DFT results

crystal, space group, system, method, remark, result
"mono-H-terminated Si(111), one H per top-layer Si", -, "etch step F2(g) → F (on a further Si) + F (on the site's own Si), with the surface's Si-Si (the named bond) and Si-Si parted (the first reaction of F2 near the Si-Si back bond of (*Si)2SiF2; once the site has reacted with 1 HF), A = 1.15 nm² per surface cell", HSE06-D3(BJ)//r2SCAN+rVV10, not checked against measurements, adsorption energy before reaction (negative if bound) -0.04 eV; reaction energy (from the separated reactants to the product) -5.85 eV
cassiterite (tin dioxide), -, "interstitial chlorine diffusion, path: the lowest for long-range travel along one line, charge +1", HSE06, a rival form or path lies close; not checked against measurements, migration volume (positive if pressure raises the barrier) 0.0 Å³; slope of the migration barrier with tensile biaxial strain in the (001) plane -109 meV/%; slope of the migration barrier with tensile strain under uniaxial stress along [100] (minimum over orientations) -58 meV/%; slope of the migration barrier with tensile strain under uniaxial stress along [100] (maximum over orientations) 12 meV/%
"bare cubic TaN(100), distorted", -, "C atom (bonded to 3 H and Si, and to Ta of the surface; one of 2 alike) of intact adsorbed SiMe3(NHSiMe3), coverage 0.65 per nm²", r2SCAN ΔSCF on r2SCAN+rVV10 geometries, "its lab check passed, but had no case like this; the thin slab distorts; the surface is metastable, as it has a lower form; the slab is probably too thin, so it may be 0.4 eV off; at best metastable, as a reacted form is lower; the hole is probably overscreened in this small cell", "core-level C 1s binding energy (from the Fermi level, calibrated to one measured line) 285.45 eV"
a-InGaZnO4 (cooling rate 270 K/ps), -, "In atom (neighbours O at 2.14, 2.16, 2.25 and 2.27 Å; nearest metal Ga at 3.06 Å; 2.02 Å from the defect) with the most spin in its sphere at an O vacancy holding one H (charge 0; as H on metal; the missing O was bonded to 2 In and 1 Ga; nearest metals In at 2.0 Å, Zn at 2.2 Å, Zn at 2.6 Å, Zn at 2.7 Å and Ga at 2.9 Å)", r2SCAN, not checked against measurements; a learned potential made the glass; it may ionize in a larger cell; this method's Ga and In couplings were 30 to 70% too small in two measured radicals; the isotropic part lacks core polarization, isotropic ¹¹⁵In hyperfine coupling 5975 MHz; principal ¹¹⁵In hyperfine value (smallest in size) 5907 MHz; principal ¹¹⁵In hyperfine value (middle in size) 5910 MHz; principal ¹¹⁵In hyperfine value (largest in size) 6109 MHz
zinc-blende ZnSe, F-43m, "zinc-site magnesium (Mg_Zn), Δμi = 0 for all elements, relative to the elemental phases", rev-vdW-DF2 with HSE06 band edges, not checked against measurements, formation energy with Fermi level in mid gap -1.03 eV; most stable charge with Fermi level in mid gap 0.00 e
intermediate for Al-O bond breaking in aqueous H3PO4 etching of Al2O3 (cluster model Al(OH)2(H2O)-OAl(OH)2(H2O)), -, "3 further explicit waters, etchant at 1 mol/L, a path on which the metal first binds the new group; at this point: with the bond whole and a new group other than water on the metal", ωB97M-V/SMD//B3LYP-D4, -, Al-O Wiberg bond order (bond to the leaving group) 0.38; intrinsic atomic orbital charge on the central Al 1.52 e; intrinsic atomic orbital charge on the leaving O -0.88 e
IrAl, Pm-3m, "interstitial sulfur (S_i), lowest-energy site, S coordinated by 2 Al and 3 Ir", r2SCAN, "the real crystal is probably full of vacancies, unlike this ideal one", shortest S-Al distance 2.07 Å; shortest S-Ir distance 2.14 Å; distance of S from the nearest ideal Ir site 1.58 Å
"one Sc atom on free-standing monolayer 1H-TaS2 with two S vacancies, one in each face and as close as they can be", -, at the transition state for passing through, rev-vdW-DF2, -, distance from the sheet's mid-plane 1.89 Å; Bader charge of Sc 1.45 e; Hirshfeld moment of Sc 0.00 μB; net spin moment 0 μB; shortest Sc-S distance 2.49 Å; shortest Sc-Ta distance 3.12 Å
gas-phase dissociative ionization e⁻ + BH2(NHtBu) → BH2⁺ + NHtBu + 2 e⁻, -, -, ωB97M-V//ωB97X-D3(BJ), not checked against measurements, thermochemical threshold energy at 0 K 14.06 eV
atomic Cl on B-precovered Mo(110) (23.2 B/nm²), -, lateral cell area: 1.12 nm², rev-vdW-DF2, -, net Bader charge on the adsorbate -0.60 e; work function change on adsorption -0.01 eV; highest harmonic wavenumber of the adsorbate 370 cm-1
amorphous phase of In-Ga-Zn-O with 3:1:1 cation stoichiometry, -, "O atom (bonded to 3 In and 1 Ga at 1.86 to 2.50 Å), quenched structure 1, no defects", LAK on r2SCAN geometries, such values missed their lab check; a learned potential made the glass, quadrupole coupling C_Q of ¹⁷O -3.03 MHz
krypton–cesium neutral-atom pair in isolation, -, "lowest electronic state found, unrestricted calculation", scalar-relativistic r2SCAN, -, net number of unpaired spins (3.75 Å apart) 1
CsCl-type RuAl(110) / about 10 Å of melt-quenched TaN / CsCl-type RuAl(110) junction, -, "small samples, N = 3, lowest-energy one taken, film stack named from the bottom layer upward, close-packed directions parallel", r2SCAN, this method missed its lab check; a learned potential made the glass; it has moments that may be an artifact, rigid work of separation (at the weakest rigid cut) 4.20 J/m²; relaxed work of separation (at the weakest rigid cut) 4.01 J/m²; rigid work of separation (between the lower RuAl and the TaN) 5.02 J/m²; rigid work of separation (between the TaN and the upper RuAl) 4.66 J/m²
the aqueous equilibrium [Ni(OH)3(H2O)3]⁻ ⇌ [Ni(OH)4(H2O)]²⁻ + H2O + H⁺, -, -, PBE0-D3(BJ)/SMD//B3LYP-D4 with 12 explicit outer waters, the same calculation in ωB97M-V/SMD missed its lab check; the method's mean absolute error on like measurements is 2.2 log units, pKa at 25 °C 13.1
an extra Al atom in amorphous Al2O3, -, "charge +3, Fermi level at mid-gap, mean over cells' lowest sites", PBEsol on r2SCAN geometries, not checked against measurements; a learned potential made the glass; this method may prefer other sites, solution energy (against bulk Al) -2.07 eV; solution energy (against a free Al atom) -5.88 eV
rearranged form of amorphous SiO2 with F, -, "one impact of a neutral 15 eV Ar atom, incident along the normal, on a line that passes 0.56 Å from F 1.4 Å below the top and 0.92 Å from Si 2.3 Å below the top, slab at 0 K", r2SCAN molecular dynamics, "not checked against measurements; the total energy wasn't well conserved; one trajectory, not a mean; a learned potential made the glass", kinetic energy of the reflected Ar 0.39 eV; share of its energy that the reflected Ar keeps 2.6 %
3C-silicon carbide, -, silicon-site gold (Au_Si), DD-RSH-CAM, -, emission width at 300 K (electron capture at charge +1) 0.34 eV
single aluminum solute atom on a substitutional site 2.1 Å below the (0001) surface of ruthenium, -, -, rev-vdW-DF2, this method missed its lab check on pure metals, "substitution energy (Al taken from solid Al, Ru returned to solid Ru) -0.79 eV; segregation energy (from the like site 4.2 Å deep, negative if this site is favored) -0.22 eV"
amorphous Al2O3 with 7.2 OH per nm², -, "O atom (bonded to C, and to Al of the surface) of intact adsorbed benzaldehyde, coverage 0.90 per nm²", r2SCAN+rVV10, "one small patch, and a learned potential made the glass; the surface is metastable, as it has a lower form", bond length O-C 1.24 Å; bond length O-Al (to the surface) 2.00 Å; height above the adsorbate-free surface's top heavy atom 0.0 Å
homogeneous gas reaction WO2Cl2 + H2O → WO(OH)2Cl2 (addition route), -, -, PBE0-D3(BJ)//ωB97X-D3(BJ), not checked against measurements, reaction enthalpy at 298 K -42.6 kJ/mol
fluorinated m-HfO2(-111) with 18.3 F/nm², -, "ligand transfer F* + BCl3 → Cl* + BFCl2, which hands Cl to a top Hf atom (originally bonded to 5 F and 3 O; already with 2 Cl in place of as many F; already 2.8 Å from its original site), A = 1.31 nm² per surface cell", ωB97M-V//r2SCAN+rVV10, "r2SCAN+rVV10 missed its lab check on barriers; a higher saddle may lie on the way; other bonds change too; the starting surface has a lower form; the surface is metastable, as it has a lower form", "activation barrier (from the adsorbed state) 0.22 eV; overall barrier (largest rise from any state to a later one, desorption included) 1.08 eV"
"loss of one H atom from adsorbed C2H2 to the surface, forming CHC* and H*, on Si-terminated NbSi2(10-12)", -, -, rev-vdW-DF2, not checked against measurements, reaction energy (each species adsorbed separately) -0.17 eV
wurtzite AlN with Lu on 8.33% of the cation sites, -, "(0001) film at -1% biaxial strain, one quasi-random Al44Lu4N48 cell", PBEsol, not checked against measurements, longitudinal sound speed along c at open circuit 9.27 km/s
lone Ru ad-atom on Co(0001), -, -, transition-state theory on RPBE, "the same calculation in r2SCAN+rVV10 missed its lab check on barriers; only a scale, as the barrier is under 3 kT", rate per path of hopping in the easiest direction (250 °C) 1.5e+11 s⁻¹; rate per path of hopping in the easiest direction (400 °C) 2.6e+11 s⁻¹